First-principles data

Compound; Space group; System; Theory; Remark; Result
monoclinic hafnium dioxide; P2₁/c; point defect C_O, on O bonded to 3 Hf at 2.08 Å on average, magnetization 0 μB per cell at charge +4 and 1 μB per cell at charge +3, not the lowest-energy form at charge +4; HISS + one-dimensional multiphonon theory with HSE06 coupling; "it has rearranged away from the named sites; from an extrapolated curve; other routes probably dominate; such values missed their lab check badly, and real capture can be far faster"; direct multiphonon capture cross-section at 300 K (electron capture at charge +4) 1.6e-22 cm²
amorphous SiO2 of ordinary density, built by bond switching; -; reaction Si-O + NH3 → Si-NH2 + H-O of one molecule with one Si-O bond, at one 1.61 Å bond picked as typical, with the attacked Si bonded to 4 O, and the leaving O to 2 Si at an angle of 146° to the bond, with the molecule beside it, before it reacts; r2SCAN+rVV10; "the glass is a bond-switching model; other bonds change too"; "distance from the attacked Si to the leaving O 1.61 Å; distance from the attacked Si to the molecule's N 3.53 Å; distance from the molecule's N to the transferred H 1.01 Å; distance from the leaving O to the transferred H 2.05 Å"
Ag; Fm-3m; intrinsic stacking fault on (111), in a short supercell; DFT (r2SCAN); this method missed its lab check on alloys; fault energy 15.8 mJ/m²
CoSi₂(111) (bare, Si-Co-Si termination); -; "C atom (in CO; bonded to O, and to Co of the surface) of reacted COS (split into CO (on Co) and S (on Co and Si)), adsorbed at a surface density of 0.91 × 10¹⁴ per cm²"; PBEsol ΔSCF on r2SCAN+rVV10 geometries; "its lab check passed, but had no case like this; other products may be lower"; core-level C 1s binding energy (from the Fermi level, calibrated to one measured line) 286.07 eV
the gas-phase dissociative electron attachment e⁻ + GaMe2(OH) → GaMe2 + OH⁻; -; -; CCSD(T)//ωB97X-D3(BJ); not checked against measurements; thermochemical threshold energy at 0 K 2.99 eV
Ti substitution for Si at the (131) TB of C54 TiSi₂; -; substituting for Si 1.4 Å from the boundary plane, one antisite atom per 0.73 nm², with a the shortest axis and c the longest; DFT (r2SCAN); not checked against measurements; segregation energy from a substitutional site in bulk TiSi2 (negative if bound) -0.38 eV
isolated Mo⁰–La⁰ atom pair; -; lowest state found, referenced to the free atoms; scalar-relativistic MP2; not checked against measurements; interaction energy (1.5 Å apart) 22.44 eV
zinc blende Al0.83Sc0.17N with Lu on 2.08% of the cation sites; -; stress-free, one quasi-random Al39Sc8LuN48 cell; DFT (LDA); the same calculation in HSE06 missed its lab check; calculated band gap (counting any defect levels) 2.88 eV
hydrogen-terminated silicon (111) with one hydrogen atom on every surface atom; -; "band of the N-C stretch of CH3 bonded to N (mixed with the C-C stretch of CH3 bonded to C; 3 modes per cell) at the reacting site after the step Si-H* + Hf(NEtMe)4 → Si-Hf(NEtMe)3* + HNEtMe, slab model with a cell area of 1.2 nm²"; rev-vdW-DF2; the product may have lower forms; harmonic wavenumber (intensity-weighted mean) 962 cm-1
vacant O site in amorphous In–Ga oxide (In:Ga = 1:1); -; S7 (180-atom structural model); HSE06 (relaxed in HSE06); "a learned potential made the glass; not checked against measurements; the RPA puts such levels lower in energy; corrected for the glass's own relaxation"; transition level below conduction band (+2/0, between each charge's most stable site) -0.12 eV
clean RuAl(110); -; "surface Ru atom (bonded to H, 6 Al and 4 Ru, and to C and Pt of the adsorbate; 0.2 Å above the adsorbate-free surface's top heavy atom) beside reacted Pt(MeCp)Me3 (split into C8H12Pt (on Al and Ru), CH3 (on Al and Ru) and H (on Ru)), adsorbed at a surface density of 1.00 × 10¹⁴ per cm²"; PBEsol ΔSCF on r2SCAN+rVV10 geometries; "its lab check passed, but had no case like this; its calibration, in a metal, may not carry over; other products may be lower"; core-level Ru 3d5/2 binding energy (from the Fermi level, calibrated to one measured line) 279.23 eV
hydroxylated monoclinic ZrO₂(-111) (4.5 bridging OH per nm²) with adsorbed HfBr₄; -; molecularly adsorbed at 0.75 per nm²; RPBE-D3//r2SCAN+rVV10; "not checked against measurements; a bond of the surface opens"; adsorption energy (negative if bound) -2.69 eV